Computed values

GdRuO4 (space group No. 14), (001) face, slab thickness = 10.8 Å by MS-B86bl (remark: not the ground state; doubtful) → net spin moment 1.22 μB per atom
Fe5O8 (space group C2/m), (110) surface, 14.3 Å film by r2SCAN+rVV10 → net spin moment 1.49 μB per atom